Relaxed structures from a DFT study of Ge on Al's site in Ga3AlP4 (P-43m)

They can include metastable forms and reference structures, such as a clean host or a free molecule. Learned potentials proposed many of the starting structures, and made any amorphous part.

A periodic cell (Al5Ga18GeP24, charge +1), relaxed in r2SCAN:
48
Lattice="-5.4595 -5.4595 5.4595 -5.4595 5.4595 5.4595 -5.4595 0 -10.9189" pbc="T T T"
P -6.831 1.379 -6.811
Ga -8.182 -2.722 -5.486
Al -5.467 0.001 -5.445
Ga -8.185 2.736 -5.425
P -9.556 -4.095 -4.099
P -6.837 -1.373 -4.094
P -9.553 1.36 -4.094
P -4.092 1.365 -4.085
Ga -10.942 -2.721 -2.722
Ga -8.185 -0.002 -2.725
Ga -2.741 -0.024 -2.736
Ga -10.888 2.737 -2.73
Ga -5.458 2.724 -2.723
P -6.83 -4.094 -1.377
P -15.013 -1.353 -1.364
P -9.548 -1.377 -1.374
P -4.11 -1.359 -1.366
P -12.273 1.378 -1.378
P -6.827 1.365 -1.362
P -9.558 4.104 -1.355
Ga -8.19 -2.739 -0.001
Al -10.907 0.001 -0.013
Al -5.471 0.001 0.01
Ga -8.19 2.727 -0.001
P -12.268 -1.358 1.363
P -6.831 -1.377 1.371
P -1.366 -1.351 1.361
P -9.553 1.366 1.36
P -4.107 1.378 1.375
P -6.824 4.104 1.355
Ga -5.439 -2.721 2.72
Ga -13.64 -0.026 2.735
Ga -8.194 -0.002 2.723
Ga -2.736 0.038 2.738
Ga -10.922 2.725 2.721
Ga -5.493 2.737 2.727
P -6.824 -4.095 4.098
P -9.546 -1.371 4.091
P -4.09 -1.357 4.087
P -6.828 1.361 4.091
Al -10.915 0.002 5.444
Ga -8.195 2.736 5.423
Ge -5.46 -5.455 5.459
Ga -8.2 -2.721 5.483
Al -5.461 0.007 5.458
P -6.831 -1.358 6.829
P -9.549 1.379 6.809
Ga -8.184 0.037 8.179

A periodic cell (Al5Ga18GeP24, charge -1), relaxed in r2SCAN:
48
Lattice="-5.4595 -5.4595 5.4595 -5.4595 5.4595 5.4595 -5.4595 0 -10.9189" pbc="T T T"
P -6.814 1.353 -6.814
P -9.531 4.038 -6.844
Ga -8.184 -2.725 -5.478
Al -5.446 -0.002 -5.442
Ga -8.172 2.71 -5.442
P -9.543 -4.057 -4.071
P -6.833 -1.352 -4.098
P -9.556 1.362 -4.094
Ga -10.938 -2.727 -2.715
Ga -5.466 -2.714 -2.738
Ga -8.187 -0.002 -2.725
Ga -2.733 -0.015 -2.724
Ga -10.902 2.723 -2.723
P -6.837 -4.086 -1.375
P -4.106 -1.359 -1.363
P -9.561 -1.348 -1.367
P -12.28 1.369 -1.363
P -6.82 1.363 -1.371
P -9.557 4.103 -1.357
Ga -8.191 -2.705 -0.004
Al -10.913 0.003 0.008
Al -5.473 -0.005 -0.007
Ga -8.187 2.737 -0.001
P -9.54 -4.088 1.369
P -12.279 -1.356 1.366
P -6.826 -1.357 1.374
P -9.556 1.366 1.365
P -4.108 1.363 1.36
P -6.827 4.108 1.36
Ga -10.911 -2.713 2.733
Ga -5.446 -2.732 2.722
Ga -13.652 -0.015 2.729
Ga -8.196 -0.001 2.724
Ga -2.715 0.028 2.712
Ga -5.48 2.717 2.715
P -6.854 -4.057 4.086
P -4.083 -1.359 4.078
P -9.556 -1.344 4.098
P -6.827 1.362 4.094
Ge -5.448 -5.44 5.445
Al -10.937 0.006 5.445
Ga -8.202 2.717 5.439
Ga -8.209 -2.72 5.479
Al -5.457 0.01 5.455
P -6.828 -1.361 6.829
P -9.563 1.359 6.816
P -6.828 4.061 6.821
Ga -8.195 0.023 8.194

A periodic cell (Al5Ga18GeP24, atomic moments summing to 0.3 μB), relaxed in r2SCAN:
48
Lattice="-5.4595 -5.4595 5.4595 -5.4595 5.4595 5.4595 -5.4595 0 -10.9189" pbc="T T T"
P -6.822 1.369 -6.813
P -9.542 4.078 -6.833
Ga -8.182 -2.722 -5.481
Al -5.458 0 -5.444
Ga -8.181 2.723 -5.434
P -9.549 -4.077 -4.089
P -6.833 -1.363 -4.094
P -9.554 1.36 -4.092
Ga -10.938 -2.724 -2.72
Ga -5.462 -2.724 -2.738
Ga -8.185 -0.003 -2.724
Ga -2.736 -0.021 -2.731
Ga -10.895 2.73 -2.727
P -6.833 -4.091 -1.378
P -9.553 -1.363 -1.37
P -4.107 -1.359 -1.363
P -12.276 1.375 -1.369
P -6.823 1.363 -1.365
P -9.559 4.104 -1.357
Ga -8.19 -2.723 -0.003
Al -10.909 0.001 -0.003
Al -5.471 -0.002 0.003
Ga -8.189 2.734 -0.002
P -9.546 -4.092 1.372
P -12.275 -1.358 1.362
P -6.829 -1.366 1.371
P -9.554 1.364 1.362
P -4.106 1.373 1.367
P -6.823 4.105 1.357
Ga -10.916 -2.724 2.734
Ga -5.444 -2.726 2.721
Ga -13.646 -0.022 2.73
Ga -8.196 -0.003 2.723
Ga -2.729 0.036 2.728
Ga -5.485 2.728 2.723
P -6.837 -4.078 4.093
P -9.552 -1.359 4.094
P -4.089 -1.359 4.083
P -6.828 1.361 4.091
Al -10.925 0.003 5.444
Ga -8.198 2.724 5.432
Ge -5.457 -5.449 5.455
Ga -8.203 -2.72 5.48
Al -5.46 0.01 5.457
P -6.829 -1.36 6.83
P -9.558 1.37 6.813
P -6.831 4.084 6.824
Ga -8.189 0.034 8.185

A periodic cell (Al5Ga18GeP24, charge -1), relaxed in r2SCAN with forces of up to 0.15 eV/Å left:
48
Lattice="-5.4595 -5.4595 5.4595 -5.4595 5.4595 5.4595 -5.4595 0 -10.9189" pbc="T T T"
P -6.85 -1.41 -9.467
Ga -8.172 0.026 -8.161
P -9.526 -1.353 -6.813
P -6.804 1.394 -6.816
Al -10.917 -0.011 -5.459
Al -5.469 0.003 -5.467
Ga -8.224 -2.759 -5.384
Ga -8.158 2.728 -5.419
P -9.629 -4.153 -4.158
P -12.27 -1.35 -4.067
P -6.815 -1.358 -4.084
P -9.548 1.363 -4.084
Ga -10.845 -2.751 -2.757
Ga -5.457 -2.727 -2.723
Ga -13.622 0.023 -2.71
Ga -8.175 0.005 -2.722
Ga -2.744 0.032 -2.749
Ga -10.886 2.725 -2.69
P -6.827 -4.079 -1.357
P -14.938 -1.406 -1.387
P -4.088 -1.365 -1.365
P -9.54 -1.347 -1.356
P -6.812 1.379 -1.365
P -9.532 4.11 -1.351
P -12.277 1.387 -1.335
Ga -8.188 -2.718 0.003
Al -10.922 0 0.005
Al -5.453 -0.005 -0.018
Ga -8.184 2.732 0.006
P -9.58 -4.073 1.345
P -4.072 1.336 1.339
P -6.813 -1.353 1.361
P -12.283 -1.338 1.392
P -9.55 1.363 1.369
P -6.818 4.091 1.366
Ga -10.914 -2.707 2.731
Ga -5.429 -2.69 2.733
Ga -8.179 -0.002 2.737
Ga -13.693 0.077 2.702
Ga -5.423 2.703 2.707
P -6.854 -4.001 4.058
P -9.553 -1.35 4.112
P -6.813 1.356 4.099
Ge -6.185 4.738 4.744
Ga -8.182 -2.691 5.49
Al -10.94 -0.003 5.463
Ga -8.207 2.703 5.49
P -9.579 1.337 6.845

A periodic cell (Al11Ga36GeP48, charge +1), relaxed in r2SCAN:
96
Lattice="5.4595 10.9189 5.4595 5.4595 5.4595 -10.9189 -5.4595 10.9189 -5.4595" pbc="T T T"
Ga 0.03 13.643 -13.639
P 1.366 15.017 -12.274
Ga 2.722 8.201 -10.892
Al 0 10.921 -10.914
Ga 2.736 13.646 -10.911
Al 0.003 16.379 -10.906
Ga 2.73 19.108 -10.917
P 4.095 9.565 -9.553
P 1.362 12.288 -9.553
P -1.367 15.016 -9.552
P 4.091 15.021 -9.551
P 1.366 17.749 -9.555
P 4.092 20.475 -9.553
Ga 2.724 5.496 -8.18
Ga -0.004 8.197 -8.183
Ga 5.435 8.2 -8.179
Ga 2.728 10.928 -8.183
Ga -2.722 10.955 -8.194
Ga 5.452 13.646 -8.194
Ga 0.005 13.657 -8.188
Ga 2.728 16.384 -8.185
Ga 5.456 19.108 -8.189
Ga 2.73 21.841 -8.192
P 4.1 6.827 -6.814
P 1.366 9.557 -6.827
P 6.828 9.55 -6.832
P -1.354 12.287 -6.818
P 4.098 12.288 -6.821
P 1.366 15.02 -6.82
P 6.815 15.019 -6.827
P 4.094 17.749 -6.822
P 1.367 20.478 -6.827
P 6.827 20.47 -6.826
P 4.098 23.211 -6.832
Ga 2.735 2.737 -5.463
Al 0.004 5.462 -5.458
Ga 2.73 8.198 -5.454
Ge -5.457 10.92 -5.456
Al 0.013 10.92 -5.456
Al 5.463 10.919 -5.463
Ga 8.183 13.645 -5.488
Ga -2.72 13.659 -5.483
Ga 2.73 13.65 -5.457
Al -0.004 16.379 -5.456
Al 5.449 16.379 -5.459
Ga 2.723 19.109 -5.46
Ga -2.721 8.183 -5.429
P 1.365 6.829 -4.097
P -1.356 9.558 -4.093
P 4.099 9.56 -4.093
P -4.098 12.282 -4.098
P 1.364 12.29 -4.094
P 6.833 12.295 -4.102
P -1.372 15.01 -4.091
P 4.092 15.018 -4.093
P 9.56 15.023 -4.098
P 6.813 17.748 -4.099
P 1.357 17.754 -4.086
P 4.08 20.477 -4.088
Ga 0.026 2.742 -2.736
Ga -2.724 5.461 -2.723
Ga 2.735 5.468 -2.731
Ga 0.007 8.187 -2.723
Ga 5.461 8.191 -2.729
Ga -2.718 10.893 -2.717
Ga 2.733 10.924 -2.731
Ga 0.002 13.648 -2.729
Ga 5.458 13.649 -2.735
Ga 2.726 16.381 -2.73
Ga -0.029 19.105 -2.735
P 1.365 4.106 -1.364
P -1.362 6.827 -1.362
P 4.098 6.828 -1.362
P 1.367 9.561 -1.368
P -1.367 12.287 -1.368
P 4.097 12.29 -1.365
P 1.366 15.016 -1.368
P 6.83 15.018 -1.379
P -1.363 17.736 -1.363
P 4.087 17.751 -1.363
P 1.361 20.483 -1.359
Al 0.002 5.468 0.003
Ga 2.725 8.188 -0.007
Al 0.001 10.914 0.001
Al 5.46 10.92 -0.01
Ga 2.73 13.649 -0.003
Al 0 16.367 0.001
P 1.365 6.83 1.364
P 4.093 9.559 1.356
P 1.368 12.289 1.368
P 6.82 12.29 1.354
P 4.093 15.011 1.368
P 1.362 17.737 1.363
Ga 2.725 5.46 2.725
Ga 2.721 10.897 2.721
P 4.1 12.282 4.101

A periodic cell (Al11Ga36GeP48, charge -1), relaxed in r2SCAN:
96
Lattice="5.4595 10.9189 5.4595 5.4595 5.4595 -10.9189 -5.4595 10.9189 -5.4595" pbc="T T T"
P 1.349 15.026 -12.308
Ga 2.778 8.139 -10.908
Ga 2.717 13.659 -10.937
Al -0.01 16.384 -10.931
Ga 2.731 19.118 -10.917
P 4.092 9.562 -9.554
P 1.365 12.285 -9.573
P -1.369 15.016 -9.561
P 4.089 15.014 -9.563
P 1.359 17.746 -9.562
P 4.105 20.474 -9.552
Ga 5.463 8.222 -8.179
Ga 2.722 10.922 -8.195
Ga -0.001 13.643 -8.201
Ga 5.455 13.648 -8.192
Ga 2.731 16.383 -8.196
Ga 5.474 19.107 -8.186
Ga 2.732 21.828 -8.181
Ga 5.403 24.574 -8.187
P 4.083 6.833 -6.831
P 1.357 9.557 -6.829
P 6.827 9.579 -6.802
P -1.371 12.293 -6.836
P 4.094 12.276 -6.825
P 1.37 15.003 -6.846
P 6.816 15.004 -6.82
P 4.101 17.741 -6.83
P 9.625 17.66 -6.751
P 6.869 20.449 -6.834
P 1.365 20.466 -6.819
P 4.099 23.18 -6.808
Ga 2.717 8.182 -5.461
Al -0.012 10.926 -5.47
Ga 2.73 13.646 -5.463
Ga -2.72 13.682 -5.454
Al 0.017 16.365 -5.478
Al 5.46 16.374 -5.456
Ga 2.741 19.102 -5.457
Al 5.505 21.812 -5.493
Al 5.439 10.904 -5.443
Ga 8.141 13.624 -5.423
Ge -5.342 10.726 -5.345
P 1.346 6.826 -4.094
P 4.071 9.543 -4.089
P -1.388 9.567 -4.111
P 6.797 12.247 -4.081
P 1.357 12.287 -4.1
P -4.062 12.393 -4.061
P -1.341 15.038 -4.092
P 4.098 15.005 -4.095
P 1.38 17.708 -4.122
P 6.815 17.743 -4.093
P 4.155 20.466 -4.147
P 9.35 14.958 -3.963
Ga 0.035 19.084 -2.777
Ga 2.797 21.838 -2.819
Ga 0.009 2.678 -2.679
Ga 2.723 5.463 -2.737
Ga -0.018 8.201 -2.741
Ga 5.456 8.188 -2.728
Ga -2.741 10.949 -2.741
Ga 2.722 10.923 -2.728
Ga 5.461 13.641 -2.72
Ga 0.002 13.658 -2.726
Ga -2.719 16.392 -2.72
Ga 2.737 16.369 -2.726
Ga 8.1 16.378 -2.664
Ga 5.458 19.1 -2.736
P 1.499 20.416 -1.571
P 1.364 4.102 -1.367
P -1.371 6.83 -1.371
P 4.094 6.818 -1.365
P 1.356 9.555 -1.369
P -1.356 12.288 -1.355
P 4.09 12.281 -1.358
P 1.366 15.015 -1.353
P 4.113 17.72 -1.36
P -1.358 17.77 -1.358
P 6.771 15.005 -1.307
Ga 2.733 19.115 -0.056
Al -0.005 5.461 -0.005
Ga 2.726 8.189 -0.003
Al 0.011 10.923 0.012
Al 5.463 10.915 0.003
Ga 2.732 13.647 0.015
Ga 8.183 13.641 -0.001
Al 0.001 16.398 0.002
Al 5.427 16.351 0.046
P 1.351 17.789 1.35
P 1.361 6.821 1.362
P 4.099 9.544 1.357
P 1.385 12.27 1.385
P 6.827 12.285 1.356
P 4.087 14.988 1.409
Ga 2.717 16.389 2.715
Ga 2.766 10.899 2.767

A periodic cell (Al11Ga36GeP48, atomic moments summing to 0.5 μB), relaxed in r2SCAN:
96
Lattice="5.4595 10.9189 5.4595 5.4595 5.4595 -10.9189 -5.4595 10.9189 -5.4595" pbc="T T T"
P 1.372 17.776 -15.004
Ga 2.729 10.918 -13.646
Ga -0.005 13.645 -13.639
Ga 2.73 16.374 -13.647
P 1.36 15.019 -12.286
Ga 2.734 8.183 -10.901
Al 5.459 10.92 -10.918
Ga 2.73 13.649 -10.921
Al -0.002 16.381 -10.917
Al 5.461 16.373 -10.915
Ga 2.728 19.106 -10.917
Al 5.46 21.84 -10.917
Ge 5.476 27.239 -10.9
P 4.091 9.563 -9.551
P 1.363 12.286 -9.561
P -1.366 15.017 -9.556
P 4.092 15.014 -9.555
P 1.362 17.745 -9.553
P 4.097 20.472 -9.555
Ga 2.688 5.471 -8.153
Ga -0.005 8.19 -8.185
Ga 5.445 8.197 -8.183
Ga -2.697 10.93 -8.228
Ga 2.725 10.924 -8.186
Ga 8.188 10.922 -8.189
Ga 0.003 13.649 -8.194
Ga 5.455 13.647 -8.189
Ga 2.731 16.379 -8.188
Ga 8.191 16.363 -8.184
Ga 5.461 19.105 -8.186
Ga 2.732 21.835 -8.189
P 4.088 6.827 -6.817
P 1.36 9.559 -6.824
P 6.824 9.557 -6.821
P -1.361 12.287 -6.829
P 4.095 12.283 -6.82
P 1.365 15.014 -6.829
P 6.818 15.013 -6.822
P 4.095 17.744 -6.823
P 9.559 17.742 -6.816
P 1.365 20.474 -6.825
P 6.835 20.467 -6.828
P 4.097 23.198 -6.822
Ga 2.73 2.731 -5.462
Ga -2.722 8.185 -5.463
Ga 2.723 8.191 -5.454
Al 0 10.922 -5.46
Al 5.455 10.914 -5.453
Ga 2.729 13.649 -5.46
Ga 8.171 13.64 -5.455
Ga -2.727 13.657 -5.471
Al 0.004 16.373 -5.462
Al 5.455 16.377 -5.456
Ga 2.733 19.11 -5.459
Al 5.474 21.829 -5.47
P 1.356 6.827 -4.095
P -1.368 9.559 -4.098
P 4.088 9.555 -4.092
P 1.365 12.286 -4.096
P 6.816 12.278 -4.09
P -1.362 15.016 -4.093
P 4.092 15.015 -4.093
P 1.368 17.738 -4.102
P 6.813 17.746 -4.09
P 4.115 20.475 -4.115
P 9.472 14.997 -4.028
Ga 0.015 2.723 -2.722
Ga 2.73 5.465 -2.733
Ga -0.003 8.19 -2.728
Ga 5.458 8.19 -2.728
Ga 2.729 10.92 -2.726
Ga 0.001 13.646 -2.729
Ga 5.458 13.651 -2.725
Ga 2.728 16.376 -2.726
Ga 0.003 19.099 -2.746
P 1.366 4.103 -1.367
P -1.364 6.827 -1.364
P 4.097 6.824 -1.363
P 1.363 9.556 -1.365
P -1.364 12.284 -1.362
P 4.095 12.285 -1.363
P 1.362 15.013 -1.361
P 4.096 17.738 -1.36
P -1.362 17.752 -1.361
P 1.429 20.456 -1.446
P 6.802 15.015 -1.343
Ga 2.728 8.187 -0.003
Al 5.461 10.918 -0.002
Ga 2.731 13.645 0.004
Al 5.447 16.369 0.018
P 1.361 6.828 1.362
P 4.095 9.553 1.361
P 1.367 12.281 1.369
P 6.826 12.287 1.355
P 4.089 15.006 1.379
P 1.36 17.755 1.361

A periodic cell (Al5Ga18GeP24, charge +1), relaxed in HSE06:
48
Lattice="-5.4595 -5.4595 5.4595 -5.4595 5.4595 5.4595 -5.4595 0 -10.9189" pbc="T T T"
P -6.828 1.376 -6.816
Ga -8.182 -2.72 -5.483
Al -5.463 0.002 -5.449
Ga -8.185 2.734 -5.433
P -9.565 -4.102 -4.107
P -6.832 -1.369 -4.096
P -9.553 1.364 -4.095
P -4.092 1.364 -4.087
Ga -10.939 -2.72 -2.722
Ga -8.187 -0.003 -2.726
Ga -2.741 -0.024 -2.737
Ga -10.891 2.735 -2.728
Ga -5.458 2.725 -2.725
P -9.553 -1.371 -1.369
P -4.109 -1.359 -1.363
P -12.277 1.376 -1.375
P -6.826 1.364 -1.363
P -9.557 4.104 -1.359
Ga -8.191 -2.738 -0.002
Al -10.913 0.003 -0.008
Al -5.471 0.002 0.008
Ga -8.19 2.727 -0.001
P -12.274 -1.36 1.362
P -6.83 -1.374 1.369
P -1.357 -1.345 1.354
P -9.553 1.364 1.361
P -4.104 1.375 1.372
P -6.822 4.103 1.355
Ga -5.441 -2.72 2.719
Ga -13.639 -0.022 2.734
Ga -8.194 -0.002 2.724
Ga -2.737 0.034 2.737
Ga -10.922 2.725 2.722
Ga -5.489 2.735 2.725
P -6.816 -4.102 4.104
P -9.548 -1.37 4.094
P -4.093 -1.358 4.09
P -12.287 1.364 4.085
P -6.825 1.363 4.093
Al -10.915 0.002 5.447
Ga -8.195 2.734 5.428
Ge -5.462 -5.452 5.458
Ga -8.198 -2.721 5.481
Al -5.46 0.009 5.459
P -6.827 -1.358 6.827
P -9.55 1.377 6.814
Ga -8.184 0.033 8.179
P -9.564 -1.345 9.563

A periodic cell (Al5Ga18GeP24, net moment 1 μB), relaxed in HSE06:
48
Lattice="-5.4595 -5.4595 5.4595 -5.4595 5.4595 5.4595 -5.4595 0 -10.9189" pbc="T T T"
P -6.822 1.369 -6.813
P -9.542 4.078 -6.833
Ga -8.182 -2.722 -5.481
Al -5.458 0 -5.444
Ga -8.181 2.723 -5.434
P -9.549 -4.077 -4.089
P -6.833 -1.363 -4.094
P -9.554 1.36 -4.092
Ga -10.938 -2.724 -2.72
Ga -5.462 -2.724 -2.738
Ga -8.185 -0.003 -2.724
Ga -2.736 -0.021 -2.731
Ga -10.895 2.73 -2.727
P -6.833 -4.091 -1.378
P -9.553 -1.363 -1.37
P -4.107 -1.359 -1.363
P -12.276 1.375 -1.369
P -6.823 1.363 -1.365
P -9.559 4.104 -1.357
Ga -8.19 -2.723 -0.003
Al -10.909 0.001 -0.003
Al -5.471 -0.002 0.003
Ga -8.189 2.734 -0.002
P -9.546 -4.092 1.372
P -12.275 -1.358 1.362
P -6.829 -1.366 1.371
P -9.554 1.364 1.362
P -4.106 1.373 1.367
P -6.823 4.105 1.357
Ga -10.916 -2.724 2.734
Ga -5.444 -2.726 2.721
Ga -13.646 -0.022 2.73
Ga -8.196 -0.003 2.723
Ga -2.729 0.036 2.728
Ga -5.485 2.728 2.723
P -6.837 -4.078 4.093
P -9.552 -1.359 4.094
P -4.089 -1.359 4.083
P -6.828 1.361 4.091
Al -10.925 0.003 5.444
Ga -8.198 2.724 5.432
Ge -5.457 -5.449 5.455
Ga -8.203 -2.72 5.48
Al -5.46 0.01 5.457
P -6.829 -1.36 6.83
P -9.558 1.37 6.813
P -6.831 4.084 6.824
Ga -8.189 0.034 8.185

A periodic cell (Al5Ga18GeP24, charge -1), relaxed in HSE06:
48
Lattice="-5.4595 -5.4595 5.4595 -5.4595 5.4595 5.4595 -5.4595 0 -10.9189" pbc="T T T"
P -6.814 1.353 -6.814
P -9.531 4.038 -6.844
Ga -8.184 -2.725 -5.478
Al -5.446 -0.002 -5.442
Ga -8.172 2.71 -5.442
P -9.543 -4.057 -4.071
P -6.833 -1.352 -4.098
P -9.556 1.362 -4.094
Ga -10.938 -2.727 -2.715
Ga -5.466 -2.714 -2.738
Ga -8.187 -0.002 -2.725
Ga -2.733 -0.015 -2.724
Ga -10.902 2.723 -2.723
P -6.837 -4.086 -1.375
P -4.106 -1.359 -1.363
P -9.561 -1.348 -1.367
P -12.28 1.369 -1.363
P -6.82 1.363 -1.371
P -9.557 4.103 -1.357
Ga -8.191 -2.705 -0.004
Al -10.913 0.003 0.008
Al -5.473 -0.005 -0.007
Ga -8.187 2.737 -0.001
P -9.54 -4.088 1.369
P -12.279 -1.356 1.366
P -6.826 -1.357 1.374
P -9.556 1.366 1.365
P -4.108 1.363 1.36
P -6.827 4.108 1.36
Ga -10.911 -2.713 2.733
Ga -5.446 -2.732 2.722
Ga -13.652 -0.015 2.729
Ga -8.196 -0.001 2.724
Ga -2.715 0.028 2.712
Ga -5.48 2.717 2.715
P -6.854 -4.057 4.086
P -4.083 -1.359 4.078
P -9.556 -1.344 4.098
P -6.827 1.362 4.094
Ge -5.448 -5.44 5.445
Al -10.937 0.006 5.445
Ga -8.202 2.717 5.439
Ga -8.209 -2.72 5.479
Al -5.457 0.01 5.455
P -6.828 -1.361 6.829
P -9.563 1.359 6.816
P -6.828 4.061 6.821
Ga -8.195 0.023 8.194

A periodic cell (Al5Ga18GeP24, charge +1), relaxed in DD-RSH-CAM:
48
Lattice="-5.4595 -5.4595 5.4595 -5.4595 5.4595 5.4595 -5.4595 0 -10.9189" pbc="T T T"
P -6.826 1.374 -6.806
Ga -8.182 -2.723 -5.487
Al -5.468 0.002 -5.445
Ga -8.185 2.735 -5.426
P -9.561 -4.101 -4.104
P -6.831 -1.368 -4.1
P -9.559 1.354 -4.099
P -4.097 1.359 -4.09
Ga -10.942 -2.721 -2.722
Ga -8.185 -0.003 -2.725
Ga -2.741 -0.025 -2.736
Ga -10.887 2.738 -2.73
Ga -5.458 2.724 -2.724
P -9.554 -1.371 -1.368
P -4.117 -1.353 -1.359
P -15.019 -1.347 -1.357
P -12.267 1.372 -1.373
P -6.821 1.359 -1.357
P -9.564 4.11 -1.348
Ga -8.19 -2.74 -0.002
Al -10.908 0.002 -0.012
Al -5.471 0.002 0.01
Ga -8.19 2.727 -0.002
P -6.818 4.11 1.348
P -12.263 -1.353 1.357
P -6.825 -1.371 1.365
P -1.36 -1.346 1.355
P -9.559 1.36 1.355
P -4.112 1.373 1.37
Ga -5.438 -2.721 2.719
Ga -13.64 -0.027 2.735
Ga -8.194 -0.003 2.722
Ga -2.737 0.037 2.738
Ga -10.922 2.725 2.721
Ga -5.493 2.737 2.727
P -6.818 -4.1 4.103
P -9.552 -1.365 4.097
P -4.097 -1.351 4.094
P -12.284 1.36 4.087
P -6.822 1.355 4.096
Al -10.916 0.003 5.444
Ga -8.195 2.736 5.423
Ge -5.461 -5.453 5.459
Ga -8.2 -2.721 5.482
Al -5.461 0.008 5.458
P -6.825 -1.352 6.823
P -9.554 1.374 6.804
Ga -8.184 0.036 8.179

A periodic cell (Al5Ga18GeP24, net moment 1 μB), relaxed in DD-RSH-CAM:
48
Lattice="-5.4595 -5.4595 5.4595 -5.4595 5.4595 5.4595 -5.4595 0 -10.9189" pbc="T T T"
P -6.816 1.364 -6.808
P -9.548 4.083 -6.826
Ga -8.182 -2.722 -5.482
Al -5.458 0.001 -5.444
Ga -8.181 2.722 -5.434
P -9.554 -4.083 -4.094
P -6.828 -1.357 -4.1
P -9.559 1.355 -4.098
P -4.092 1.362 -4.093
Ga -10.938 -2.724 -2.72
Ga -5.462 -2.724 -2.738
Ga -8.185 -0.004 -2.725
Ga -2.736 -0.022 -2.731
Ga -10.895 2.73 -2.727
P -9.559 -1.357 -1.364
P -4.113 -1.353 -1.356
P -12.27 1.37 -1.364
P -6.817 1.358 -1.36
P -9.565 4.11 -1.35
Ga -8.19 -2.723 -0.003
Al -10.91 0.002 -0.003
Al -5.471 -0.001 0.004
Ga -8.189 2.733 -0.002
P -12.269 -1.353 1.356
P -6.824 -1.361 1.365
P -9.559 1.359 1.356
P -4.111 1.368 1.362
P -6.817 4.11 1.351
Ga -10.916 -2.724 2.733
Ga -5.444 -2.726 2.72
Ga -13.646 -0.023 2.73
Ga -8.196 -0.004 2.723
Ga -2.729 0.035 2.728
Ga -5.485 2.728 2.723
P -6.831 -4.083 4.098
P -9.558 -1.354 4.1
P -4.095 -1.353 4.09
P -12.287 1.363 4.087
P -6.822 1.355 4.096
Al -10.926 0.004 5.444
Ga -8.198 2.724 5.431
Ge -5.457 -5.448 5.456
Ga -8.203 -2.721 5.479
Al -5.46 0.011 5.458
P -6.823 -1.355 6.824
P -9.563 1.365 6.808
P -6.825 4.09 6.818
Ga -8.189 0.034 8.185

A periodic cell (Al5Ga18GeP24, charge -1), relaxed in DD-RSH-CAM:
48
Lattice="-5.4595 -5.4595 5.4595 -5.4595 5.4595 5.4595 -5.4595 0 -10.9189" pbc="T T T"
P -6.81 1.351 -6.811
P -9.54 4.06 -6.837
Ga -8.187 -2.728 -5.48
Al -5.448 -0.004 -5.444
Ga -8.178 2.711 -5.449
P -9.55 -4.07 -4.077
P -6.831 -1.353 -4.103
P -9.553 1.359 -4.096
Ga -10.941 -2.729 -2.721
Ga -5.465 -2.712 -2.736
Ga -8.185 -0.005 -2.723
Ga -2.735 -0.019 -2.728
Ga -10.905 2.722 -2.729
P -6.832 -4.088 -1.371
P -9.565 -1.35 -1.364
P -4.106 -1.359 -1.356
P -12.275 1.365 -1.359
P -6.816 1.363 -1.366
P -9.563 4.104 -1.357
Ga -8.191 -2.705 -0.003
Al -10.911 0.001 0.008
Al -5.473 -0.006 -0.006
Ga -8.188 2.741 -0.002
P -9.547 -4.091 1.365
P -12.279 -1.356 1.358
P -6.821 -1.357 1.371
P -9.56 1.366 1.361
P -4.111 1.36 1.357
P -6.819 4.107 1.36
Ga -10.913 -2.711 2.732
Ga -5.444 -2.733 2.726
Ga -13.65 -0.018 2.73
Ga -8.2 -0.005 2.723
Ga -2.718 0.032 2.715
Ga -5.474 2.717 2.722
P -6.846 -4.07 4.092
P -4.09 -1.353 4.085
P -9.559 -1.347 4.105
P -6.828 1.358 4.094
Ge -5.449 -5.43 5.447
Al -10.937 0.004 5.446
Ga -8.197 2.716 5.445
Ga -8.204 -2.725 5.481
Al -5.458 0.018 5.455
P -6.823 -1.355 6.823
P -9.567 1.356 6.814
P -6.82 4.08 6.814
Ga -8.192 0.027 8.191
